DFT results

crystal; space group; system; theory; remark; result
indium gallium zinc oxide; P2/m; (Oᵢ–Al_Ga) defect complex, cation-ordered structure, total magnetic moment 1 μB for q = -1 and 0 μB for q = -2, metastable configuration at q = -2; DD-r2SCAN; "one charge is never the lowest (negative U); the pair isn't bound at some charges; such values missed their lab check"; "ΔE_rel at q = -1, initial geometry q = -2 1.44 eV; ΔE_rel at q = -2, initial geometry q = -1 2.00 eV"
A-type lanthanum(III) oxide; -; point defect Ni_La, total magnetic moment 6 μB for q = +3 and 5 μB for q = +2; r²SCAN; "the same atoms are lower as another defect; the spin is unsure; one charge would lose its carrier to a band; from an extrapolated curve; such values missed their lab check"; "ΔE_rel at q = +3, initial geometry q = +2 0.55 eV; Huang–Rhys factor on the q = +3 potential energy surface, starting from the q = +2 structure 27"
ordered Hf₀.₅Zr₀.₅O₂; Pc; point defect S_O, O position, neighbour shell 1 Hf + 2 Zr averaging 2.11 Å, spin moment 0 μB at q = 0, 1 μB at q = -1, metastable at q = 0; DD-r2SCAN; "from an extrapolated curve; such values missed their lab check"; "ΔE_rel at q = -1, initial geometry q = 0 0.64 eV; Huang–Rhys factor on the q = -1 potential energy surface, starting from the q = 0 structure 15"
c-elemental silicon; -; (S_Si–B_Si) defect complex, total magnetic moment 0 μB for q = +1 and 1 μB for q = 0; HISS; such values missed their lab check; "ΔE_rel at q = +1, initial geometry q = 0 0.07 eV; Huang–Rhys factor on the q = +1 potential energy surface, starting from the q = 0 structure 2.4; effective phonon energy at charge +1, +1/0 configuration coordinate 31 meV; ΔE_rel at q = 0, initial geometry q = +1 0.06 eV; Huang–Rhys factor on the q = 0 potential energy surface, starting from the q = +1 structure 2.1; effective phonon energy at charge 0, +1/0 configuration coordinate 30 meV"
cubic indium(III) phosphide; F-43m; point defect Mo_In, total magnetic moment 2 μB for q = +1 and 1 μB for q = 0; HISS; such values missed their lab check; "ΔE_rel at q = +1, initial geometry q = 0 0.11 eV; Huang–Rhys factor on the q = +1 potential energy surface, starting from the q = 0 structure 5.0; effective phonon energy at charge +1, +1/0 configuration coordinate 18 meV; ΔE_rel at q = 0, initial geometry q = +1 0.11 eV; Huang–Rhys factor on the q = 0 potential energy surface, starting from the q = +1 structure 5.0; effective phonon energy at charge 0, +1/0 configuration coordinate 19 meV"
zinc-blende GaAs; F-43m; Te on As's site next to a vacancy of Ga, net spin 1 μB at charge -1 and 0 μB at charge -2; HISS; such values missed their lab check; "ΔE_rel at q = -1, initial geometry q = -2 0.24 eV; Huang–Rhys factor on the q = -1 potential energy surface, starting from the q = -2 structure 18; effective phonon energy at charge -1, -1/-2 configuration coordinate 13 meV; ΔE_rel at q = -2, initial geometry q = -1 0.37 eV; Huang–Rhys factor on the q = -2 potential energy surface, starting from the q = -1 structure 25; effective phonon energy at charge -2, -1/-2 configuration coordinate 14 meV"
c-indium sesquioxide; -; point defect Se_O, total magnetic moment 0 μB for q = +6 and 1 μB for q = +5; DD-r2SCAN; "it has rearranged away from the named sites; one charge is never the lowest (negative U); an unsure charge correction; such values missed their lab check"; ΔE_rel at q = +6, initial geometry q = +5 2.61 eV
wurtzite AlN; P63mc; B on Al's site next to a vacancy of N, net spin 0 μB at charge +1 and 1 μB at charge 0; HSE; such values missed their lab check; "ΔE_rel at q = +1, initial geometry q = 0 0.98 eV; Huang–Rhys factor on the q = +1 potential energy surface, starting from the q = 0 structure 12; effective phonon energy at charge +1, +1/0 configuration coordinate 77 meV; ΔE_rel at q = 0, initial geometry q = +1 0.74 eV; Huang–Rhys factor on the q = 0 potential energy surface, starting from the q = +1 structure 9.5; effective phonon energy at charge 0, +1/0 configuration coordinate 70 meV"
α-gallium(III) nitride; -; (V_N–Be_Ga) defect complex, total magnetic moment 1 μB for q = +1 and 0 μB for q = 0; DD-r2SCAN; "one charge is never the lowest (negative U); such values missed their lab check"; "ΔE_rel at q = +1, initial geometry q = 0 0.91 eV; Huang–Rhys factor on the q = +1 potential energy surface, starting from the q = 0 structure 37; effective phonon energy at charge +1, +1/0 configuration coordinate 22 meV; ΔE_rel at q = 0, initial geometry q = +1 1.01 eV; Huang–Rhys factor on the q = 0 potential energy surface, starting from the q = +1 structure 36; effective phonon energy at charge 0, +1/0 configuration coordinate 25 meV"
4H-SiC; P63mc; As on Si's site next to a vacancy of Si, on the hexagonal site of Si and the quasi-cubic site of Si, net spin 3 μB at charge 0 and 2 μB at charge -1, in a metastable form at charge -1; HISS; "the same atoms are lower as another defect; the spin is unsure; such values missed their lab check"; "ΔE_rel at q = 0, initial geometry q = -1 0.42 eV; Huang–Rhys factor on the q = 0 potential energy surface, starting from the q = -1 structure 6.3; effective phonon energy at charge 0, 0/-1 configuration coordinate 59 meV; ΔE_rel at q = -1, initial geometry q = 0 0.37 eV; Huang–Rhys factor on the q = -1 potential energy surface, starting from the q = 0 structure 5.4; effective phonon energy at charge -1, 0/-1 configuration coordinate 59 meV"
alpha-quartz silicon dioxide; -; (Sn_Si–F_O) defect complex, spin state with total moment 1 μB for defect charge 0 and 0 μB for defect charge -1, metastable form of the defect at charge -1; HSE; "it has rearranged away from the named sites; such values missed their lab check"; "ΔE_rel at q = 0, initial geometry q = -1 1.27 eV; Huang–Rhys factor on the q = 0 potential energy surface, starting from the q = -1 structure 65; effective phonon energy at charge 0, 0/-1 configuration coordinate 15 meV; ΔE_rel at q = -1, initial geometry q = 0 1.40 eV; Huang–Rhys factor on the q = -1 potential energy surface, starting from the q = 0 structure 58; effective phonon energy at charge -1, 0/-1 configuration coordinate 19 meV"
wurtzite zinc(II) oxide; P6₃mc; (Hᵢ–V_Zn) defect complex, total magnetic moment 2 μB for q = +1 and 1 μB for q = 0; HSE; "from an extrapolated curve; such values missed their lab check"; "ΔE_rel at q = +1, initial geometry q = 0 0.67 eV; Huang–Rhys factor on the q = +1 potential energy surface, starting from the q = 0 structure 24"
zinc-blende AlAs; F-43m; vacancy of Al, net spin 1 μB at charge -2 and 0 μB at charge -3; DD-r2SCAN; such values missed their lab check; "ΔE_rel at q = -2, initial geometry q = -3 0.30 eV; Huang–Rhys factor on the q = -2 potential energy surface, starting from the q = -3 structure 18; effective phonon energy at charge -2, -2/-3 configuration coordinate 16 meV; ΔE_rel at q = -3, initial geometry q = -2 0.36 eV; Huang–Rhys factor on the q = -3 potential energy surface, starting from the q = -2 structure 22; effective phonon energy at charge -3, -2/-3 configuration coordinate 16 meV"
m-zirconium oxide; -; point defect Zrᵢ, spin state with total moment 0 μB for defect charge 0 and 1 μB for defect charge -1, metastable form of the defect at charge 0; DD-r2SCAN; "a lower electronic state was found; such values missed their lab check"; ΔE_rel at q = 0, initial geometry q = -1 0.72 eV
monoclinic gallia; -; point defect Be_Ga, 4-fold O-coordinated Ga site, mean distance 1.84 Å, total magnetic moment 2 μB for q = +1 and 1 μB for q = 0; HSE; "the same atoms are lower as another defect; from an extrapolated curve; such values missed their lab check"; "ΔE_rel at q = +1, initial geometry q = 0 1.07 eV; Huang–Rhys factor on the q = +1 potential energy surface, starting from the q = 0 structure 26"
ordered GeSe₀.₇₅S₀.₂₅; P-1; point defect Ga_Ge, chemically ordered alloy, 2i lattice site, coordination shell of 1 S and 2 Se with mean radius 2.53 Å; DD-RSH-CAM; "a charge may not be stable; unreliable, as a larger cell changes the relaxation energy greatly; this method missed its lab check on levels"; "d_FC (electron capture, initial charge state 0) 0.36 eV; ⟨ħω⟩ (e⁻ capture, initial q = 0) 22 meV"